DFT results

Ga2Mg7Pd2 (C2/m, No. 12) | r²SCAN | crystallographic density D_x 4.29 g/cc | decomposition energy (negative if stable) 5 meV per atom | cohesive energy per atom 2.73 eV atom⁻¹ | DOS at E_F 0.29 per eV per atom
AgClSb2Te3 (P2_1/m, No. 11) | r2SCAN+rVV10 | volume per atom 29 Å³/atom
InLuO3 (Ibca, No. 73) | HSE06 | computed direct band gap 3.60 eV | computed energy gap including spin-orbit interaction 3.60 eV | crystallographic density D_x 8.27 g/cc | decomposition energy (negative if stable) 27 meV per atom [measured: InLuO3 (P63cm): density 8.3 g/cm³]
TaNiB (Cmcm), (131) surface, no spin | r2SCAN+rVV10 | WF 4.2 eV
K4Zr5O12 (P-3m1), (01-12) surface | r²SCAN | surface energy σ 1.1 J m-2
La3O3Se (R-3, No. 148) | r²SCAN | B_0 84 GPa
Ba3BiF32La8 (P1, No. 1) | PBE0 (remark: the magnetic order is undecided) | net spin moment 0.0 μB/atom
CoGaSn (F-43m), interstitial He | r²SCAN | E_bind (single He interstitial) -1.30 eV | partial atomic volume of a single added He atom 7.1 Å^3 | change in total magnetic moment of the cell on adding one He atom 0.00 Bohr magnetons
Bi6Cr2O15 (Ccc2) | r2SCAN+rVV10 | B_0 44 GPa
Ca2SeCl2 (P-3m1) | r2SCAN+rVV10 | formation energy from the elements -2.6 eV atom⁻¹
AgAl3As2Te2 (P-4m2, No. 115), face: (1 1 4) | a search for surface states (r2SCAN) | computed energy gap at the crystal face 0.86 eV
N8ScZr6 (Fm-3m, No. 225) | r²SCAN | net spin moment 0.0 μB/atom
Pt3W5 (Cmmm, No. 65), (2 2 1) facet | r²SCAN | WF 5.2 eV
Ba12CuPd5 (C2/m, No. 12) | r2SCAN+rVV10 | crystallographic density D_x 4.57 g/cc | decomposition energy (negative if stable) 20 meV per atom | cohesive energy per atom 3.28 eV atom⁻¹ | DOS at E_F 0.59 per eV per atom
titanium dioxide-II (Pbcn, No. 60) | r²SCAN | crystallographic density D_x 4.33 g/cc | decomposition energy (negative if stable) 8 meV per atom | cohesive energy per atom 6.76 eV atom⁻¹ [measured: density 4.33 g/cm³ (columbite TiO2-II); TiO2 (phase not stated): cohesive energy 1913 kJ/mol (enthalpy of atomisation at 298.15 K)]
AuLaRaS3 (Cmcm, No. 63) | r2SCAN+rVV10 | computed band-gap energy 2.0 eV
LiO6Os2 (P321, No. 150) | r²SCAN | B_0 215 GPa
ordered Mg0.5Zn0.5O (P3m1, No. 156), (11-20) facet | the study of adsorption in HSE06 (starting from r2SCAN's structures) | adsorption energy E_ads of OH calculated with the HSE06 hybrid functional 1.83 eV
B4Gd2Hf (C2/m, No. 12) | r²SCAN | formation energy from the elements -0.7 eV atom⁻¹
Bi3InO16Ta4 (P1, No. 1), (1 0 -1) facet | r²SCAN | surface energy σ 0.9 J m-2
AsPSiZn (I2_12_12_1, No. 24) | r2SCAN+rVV10 | crystallographic density D_x 4.15 g/cc | decomposition energy (negative if stable) 8 meV per atom | cohesive energy per atom 3.60 eV atom⁻¹
Se2SrZn (I-42d, No. 122) | r2SCAN+rVV10 | net spin moment 0.0 μB/atom
MgGa2SnN4 (I-42m) | the study of doping limits (r2SCAN+rVV10, against HSE06's band edges) | CBM energy minus n-type Fermi-level pinning energy 0.24 eV | p-type Fermi-level pinning energy above the valence-band maximum 1.51 eV
Sc5Se3 (Pnma, No. 62), (0 1 0) facet | r²SCAN | WF 3.1 eV